Simulation summary

At the r2SCAN level, orthorhombic zinc beryllium oxide (ZnBe2O3) in Cmc21, #36 shows a total magnetic moment per atom of 0.00 Bohr magnetons per atom.
At the r2SCAN level, rhombohedral sodium gold fluoride (NaAuF6) in R-3, #148 shows a total magnetic moment per atom of 0.00 Bohr magnetons per atom.
According to r2SCAN, tetragonal cobalt thallium arsenide (Co2TlAs2) in I4/mmm, #139 has a total magnetic moment per atom of 0.00 Bohr magnetons per atom.
At the r2SCAN level, cubic LaNi4Ag intermetallic in F-43m, #216 shows a total magnetic moment per atom of 0.25 Bohr magnetons per atom.
According to r2SCAN, cubic cesium platinum hydride (Cs2PtH6) in Fm-3m, #225 has a total magnetic moment per atom of 0.00 Bohr magnetons per atom.
At the r2SCAN+rVV10 level, tetragonal SrPtAl intermetallic in P4/nmm, #129 shows a total magnetic moment per atom of 0.00 Bohr magnetons per atom.
At the r2SCAN+rVV10 level, cubic rubidium thallium chloride (Rb3TlCl4) in Im-3m, #229 shows a total magnetic moment per atom of 0.00 Bohr magnetons per atom.
At the r2SCAN level, orthorhombic aluminum tungstate in Pbcn, #60 shows a total magnetic moment per atom of 0.00 Bohr magnetons per atom.